DFT results

Compound	Symmetry	Case	Theory	Remark	Result
reaction TiH2Cl(g) + e⁻ → TiH2⁻(g) + Cl(g)	-	-	PBE0-D3(BJ)//ωB97X-D3(BJ)	not checked against measurements; a ground state's spin is unsure	thermochemical threshold at 0 K 3.99 eV
freestanding (100)-oriented cubic Fm-3m HfO2 thin film with a thickness of 4 cation layers	-	clean surface	HSE06 on r2SCAN+rVV10 geometries	not checked against measurements; the film left that phase as it relaxed, and what it became depends on the search	slab energy in excess of the bulk crystal divided by the total area of both surfaces 0.992 J m⁻²; excess energy over the monoclinic bulk crystal (space group P21/c) 630.3 meV per cation; abs. face-to-face vacuum-level offset 0.00 eV
H-covered Si(001)-2×1, with its top layer of Ge	-	reaction H* + H* → H2(g) (recombinative desorption) at neighbouring atoms of two dimers in one row (Ge-H and Ge-H), 2.36 nm² cell	RPBE//r2SCAN+rVV10	r2SCAN+rVV10 missed its lab check on barriers	reaction barrier 1.41 eV; reverse barrier height with respect to the products in their adsorbed state 0.00 eV; effective energy barrier including the desorption step (largest climb from any state to any later state) 1.41 eV
reaction Ti(N(CH3)2)4* → Ti(N(CH3)2)3* + N(CH3)2* on Si-terminated C54-TiSi2(111) precovered with 17.6 Ti per nm²	-	periodic surface cell of 1.82 square nanometres	r2SCAN+rVV10//rev-vdW-DF2	the same calculation in rev-vdW-DF2 missed its lab check on clean surfaces' barriers; the barrier may be too high, as the path starts above the reactants' lowest state; the program warned about an electronic state; the clean surface was searched harder than the layer; it binds differently on the clean surface	coverage-induced shift of the transition-state energy from its clean-surface value, both relative to the gas phase -1.61 eV
aqueous conversion of [Ba(HPO4)(H2O)8] (capped square antiprismatic, singlet, ligand bound by 1 phosphoryl O, protonated at phosphoryl O) to [Ba(HPO4)(H2O)7] (dodecahedral, singlet, ligand bound by 1 phosphoryl O, protonated at phosphoryl O)	-	balanced by liquid water; ligand, in any protonation state: phosphate	PBE0-D3(BJ)/SMD//B3LYP-D4 with no outer waters	not checked against measurements	standard Gibbs free energy change at 25 °C -8.7 kJ mol⁻¹
β-Si3N4(0001) with 6.0 NH2 and 6.0 NH per nm²	-	surface N atom (bonded to 2 Si, and to Ga of the adsorbate; 1.4 Å below the adsorbate-free surface's top heavy atom) beside the adsorbed product of the step N-GaMe2* + NH3 → N-GaMe(NH2)* + CH4 (earlier: GaMe3 binds at N-H and loses Me as CH4), coverage 0.67 per nm²	HSE06 ΔSCF on r2SCAN+rVV10 geometries	its lab check passed, but had no case like this; the product may have lower forms	N 1s BE (vs. E_vac of the adsorbate-free surface, one-point calibration to experiment) 400.18 eV; N 1s BE shift from the substrate signal -0.26 eV
dissociation AlH2(Me-amd)* → AlH2* + Me-amd* on the Rh(111) surface	-	Me-amd: N,N'-dimethylacetamidinate	harmonic transition-state theory on rev-vdW-DF2	this method missed its lab check on barriers; a bond is so stretched that an adsorbate may be little more than its pieces	log₁₀ of the forward rate constant k_f (s⁻¹) at 200 °C 2.8; log₁₀ of the forward rate constant k_f (s⁻¹) at 300 °C 4.0; log₁₀ of the forward rate constant k_f (s⁻¹) at 400 °C 4.9; log₁₀(k_−1/s⁻¹), reverse step, per site with θ = 1 for each reacting adsorbate, T = 300 °C 11.3
tetragonal Cu2Sb2Sr	P4/nmm, No. 129	DFT-r2SCAN optimised crystal structure	HSE06	-	average carrier speed at the Fermi level 10.3 ×10⁵ m/s
amorphous multicomponent oxide with In, Ga and Zn cations in a mole ratio of 3:1:1	-	12 O atoms (those within 4 Å of the defect) at an O vacancy (charge +2; the missing O was bonded to 3 In and 1 Ga; nearest metals Ga at 2.1 Å, In at 2.5 Å, In at 2.5 Å, In at 2.7 Å and In at 3.3 Å)	r2SCAN	not checked against measurements; a learned potential made the glass; without the cell's charged background, about 0.2 eV higher per unit of positive charge	average O 1s XPS binding-energy shift (initial-state approximation, referenced to the same atoms without the defect) 0.12 eV
the gas-phase dissociative electron attachment e⁻ + NbF2Cl3 → NbFCl3⁻ + F	-	-	PBE0-D3(BJ)//ωB97X-D3(BJ)	not checked against measurements	thermochemical threshold at 0 K 2.34 eV
amorphous Ga2O3	-	O atom (bonded to 3 Ga; 3.38 Å from the defect) at an O vacancy holding one H (charge -1; as H on metal; the missing O was bonded to 4 Ga; nearest metals Ga at 1.9 Å, Ga at 2.1 Å, Ga at 2.2 Å, Ga at 2.3 Å and Ga at 3.2 Å)	LAK on r2SCAN geometries	such values missed their lab check; a learned potential made the glass; metals trap two of the electrons, and in HSE06 such forms are almost never as stable as charge +1	nuclear quadrupole coupling constant C_Q of ¹⁷O 3.27 MHz
cubic Y2O3	Ia-3	interstitial O, charge -1, spin 1/2, about C1 symmetry, nucleus: O with 4 Y at 2.26 to 2.46 Å and 1 O at 2.29 Å, part of the defect and with the most spin	HSE06	this charge is never the stable one	¹⁷O isotropic hyperfine coupling constant -45.6 MHz; ¹⁷O anisotropic HFCC A_aniso (A∥ = A_iso + 2A_aniso) -103 MHz; oxygen-17 quadrupole coupling constant (QCC) -12.7 MHz; electric field gradient asymmetry parameter 0.08; local spin population from Voronoi analysis 0.668 electrons; atomic s spin population ρ_s (PAW sphere) 0.010 electrons
single O_Si defect 5.3 Å beneath the Si-terminated ZrSi2(021) surface	-	axes c < a < b, O relaxes off the site	rev-vdW-DF2	-	height of O relative to the top atomic plane of the clean surface -4.76 angstrom; off-centre displacement of the oxygen atom 0.86 angstrom; O–Si NN distance 1.73 angstrom; QTAIM charge of O -1.41 e; largest shift in a host atom's position 0.15 angstrom
TiN(111), with a full layer of O in the places of the next N, and H on one O in three	-	F atom (bonded to C; one of 6 alike) of intact adsorbed hexafluoroacetylacetone (enol), coverage 1.08 per nm²	RPBE ΔSCF on r2SCAN+rVV10 geometries	its lab check passed, but had no case like this; an idealized termination; a bond of the surface opens	F 1s core-electron binding energy (CEBE) from E_F on a scale anchored to one measured line 687.85 eV
melt-quenched amorphous InGaZnO4 (quench rate 3 K/ps)	-	O atom (bonded to 2 In, 1 Ga and 1 Zn at 1.89 to 2.25 Å), non-defective cell, melt-quench realization 8	HSE06 on r2SCAN geometries	such values missed their lab check; a learned potential made the glass	nuclear quadrupole coupling constant C_Q of ¹⁷O 1.76 MHz
an N dangling bond (backed by three Ga) near the interface of SiO2 on the polar faces of GaN	-	0.8 Å into the GaN from interface 2, the N face, (000-1), of GaN against SiO2, total charge 0, reaction: N• + H2 → N-H + H	r2SCAN	one path at one site in one model; a higher saddle may be missing; not checked against measurements	forward energy barrier 0.62 eV; activation energy of the reverse reaction 0.94 eV
the gas-phase dissociative ionization e⁻ + AlCl3(C2H4) → AlCl3⁺ + C2H4 + 2 e⁻	-	-	B2GP-PLYP-D3(BJ)//ωB97X-D3(BJ)	not checked against measurements	thermochemical threshold at 0 K 11.93 eV
amorphous multicomponent oxide with In, Ga and Zn cations in a mole ratio of 5:1:6	-	O vacancy (charge +1; the missing O was bonded to 4 Zn; nearest metals Zn at 1.8 Å, Zn at 1.8 Å, Zn at 1.9 Å, Zn at 2.1 Å and Ga at 3.4 Å)	HSE06 on r2SCAN geometries	not checked against measurements; a learned potential made the glass; it may ionize in a larger cell; this form is never the stable one in HSE06	standard deviation of the complete electron paramagnetic resonance line shape from hyperfine coupling to indium, gallium and hydrogen nuclei 18.5 mT; standard deviation of the full EPR spectrum due to In, Ga and H hyperfine splittings excluding the largest-contributing nucleus 14.9 mT; spin PR (fraction of the ~160-atom supercell) 0.079
Ge–O bond scission by HF in water for GeH2(GeH3)–OH (a cluster model of Ge)	-	3 added explicit waters, c(etchant) = 1 mol/L, along the associative path	ωB97M-V/C-PCM//B3LYP-D4	this method missed its lab check; no saddle was found, so a constrained structure stands in for it	relative free energy of TS2 at 25 °C (Ge-O cleavage, separated reactants taken as zero) 22.1 kJ mol⁻¹
*CH2CHCH → *CHCHCH + *H over Cu(111)	-	-	rev-vdW-DF2	this method missed its lab check	transition-state energy relative to the adsorbed reactant 1.05 eV
hydroxylated monoclinic ZrO2(-111), with 4.5 bridging OH per nm²	-	reaction O-H* + MoOF4 → O-MoOF3* + HF, 1.33 nm² cell	rev-vdW-DF2//r2SCAN+rVV10	not checked against measurements	final-state energy with products adsorbed, relative to reactants at infinite separation -2.69 eV
Ni impurity at the bcc Mo Σ5 (310)[001] symmetric tilt GB	-	substitutional solute on the Mo site, 1.27 atoms nm⁻²	LAK + Landauer transport	the same calculation in r2SCAN missed its lab check on pure metals' clean boundaries; may not be converged	impurity-induced excess boundary resistance (resistance × area) 0.1 fΩ m²; AR 0.803 fΩ m²; mean electron reflectance 48.7 %; area-normalized Landauer conductance 0.6065 ×10¹⁵ S/m²
Cd–Lu pair (neutral atoms, isolated)	-	lowest-energy state found, classical scattering from the repulsive branch, as a function of c.m. collision energy	scalar-relativistic ωB97M-V	not checked against measurements	transport cross-section σ_tr at E = 100 eV 5.26 Å²; transport cross-section σ_tr at E = 300 eV 3.37 Å²; transport cross-section σ_tr at E = 1000 eV 1.96 Å²; transport cross-section σ_tr at E = 3000 eV 1.11 Å²
a-In-Zn-O (cation ratio In:Zn = 1:3)	-	O atom (bonded to 1 In and 3 Zn at 2.01 to 2.18 Å), non-defective cell, melt-quench realization 4	HSE06 on r2SCAN geometries	such values missed their lab check; a learned potential made the glass	nuclear quadrupole coupling constant C_Q of ¹⁷O -1.76 MHz
the gas-phase dissociative ionization e⁻ + WCl(NH2) → WCl⁺ + NH2 + 2 e⁻	-	-	PBE0-D3(BJ)//ωB97X-D3(BJ)	not checked against measurements; a ground state's spin is unsure	thermochemical threshold at 0 K 12.09 eV
HfI4 adsorbed on Ru(0001), with a full layer of H in fcc hollows	-	coverage 0.99 per nm², intact	r2SCAN+rVV10	-	energy cost of deforming the surface to its adsorbed geometry 0.00 eV; energy cost of distorting the adsorbate from its free geometry to its adsorbed geometry 0.00 eV; E_int between the deformed adsorbate and surface -0.71 eV; nonlocal dispersion contribution to the adsorption energy -0.58 eV; change in zero-point vibrational energy on adsorption 0.00 eV; highest-frequency harmonic mode of the adsorbate 218 cm-1
Al2O3 (amorphous)	-	reaction Al-O + NH3 → Al-NH2 + H-O of one molecule with one Al-O bond, reaction at one typical 1.91 Å bond, where the attacked Al has 5 O ligands and the departing O binds 4 Al at 91°, 92° and 156° to that bond	transition-state theory on r2SCAN+rVV10	not checked against measurements; a learned potential made the glass; other bonds change too; the search is unsure in glasses with a metal; includes the molecule's move from another atom, where it may react more easily; rough, as the saddle's unstable mode wasn't resolved; the attacked bond doesn't fully break; the starting state may be no true minimum; no tunnelling or back reaction	log10 rate coefficient (s⁻¹, molecule already at the bond, 400 °C) 0.4; log10 rate coefficient (s⁻¹, molecule already at the bond, 900 °C) 5.4
cubic boron phosphide	-	Be(B), q = -1, defect density 1×10²⁰ cm⁻³, without phonon-carrier scattering	r2SCAN + T-matrix and Boltzmann transport	this method missed its lab check on dopants that give free carriers	avg. phonon-defect scattering rate (ΔM only, f = 1.5 THz) 0.00011 ns⁻¹; avg. phonon-defect scattering rate (ΔM only, f = 2 THz) 0.00037 ns⁻¹; avg. phonon-defect scattering rate (ΔM only, f = 3 THz) 0.0019 ns⁻¹; avg. phonon-defect scattering rate (ΔM only, f = 4 THz) 0.0064 ns⁻¹; avg. phonon-defect scattering rate (ΔM only, f = 6 THz) 0.043 ns⁻¹; avg. phonon-defect scattering rate (ΔM only, f = 8 THz) 0.19 ns⁻¹
gas-phase dissociative ionization e⁻ + SiF4(NHMe2) → SiF4 + HNMe2⁺ + 2 e⁻	-	-	PBE0-D3(BJ)//ωB97X-D3(BJ)	not checked against measurements	thermochemical threshold at 0 K 8.57 eV
Si DB with Si_2O backbonding near the SiO2/Si(001) interface	-	1.2 Å into the Si from interface 1, total charge 0, reaction: Si-H + HF → Si-F + H2	r2SCAN + transition-state theory with a kT/h prefactor	one path at one site in one model; not checked against measurements	common logarithm of the zero-point-corrected back-reaction rate in s⁻¹ at 125 °C -17.8; common logarithm of the zero-point-corrected back-reaction rate in s⁻¹ at 400 °C -5.0
cyclo-[CH2CH2CH2CH2CH2] on Al-terminated Al3Ti(110)	-	-	detailed balance with unit sticking on rev-vdW-DF2	this method missed its lab check on binding energies	log10(k_d/s⁻¹) for desorption at 200 °C 11.9; log10(k_d/s⁻¹) for desorption at 300 °C 12.5; log10(k_d/s⁻¹) for desorption at 400 °C 12.9
bare RuAl(110) surface	-	surface Al atom (bonded to 6 Ru and 3 Al, and to Sn of the adsorbate; 0.1 Å below the adsorbate-free surface's top heavy atom; one of 2 alike) beside intact adsorbed Sn(NMe2)4, θ = 1.00 nm⁻²	r2SCAN+rVV10	partly dissociated, with a bond stretched by over 18%; at best metastable, as a reacted form is lower	minimum Al–Ru bond length 2.46 angstrom; d_max(Al–Ru) 2.62 angstrom; lower end of the Al–Al bond-length range 2.81 angstrom; longest Al–Al bond 2.93 angstrom; substrate–adsorbate bond distance d(Al–Sn) 2.89 angstrom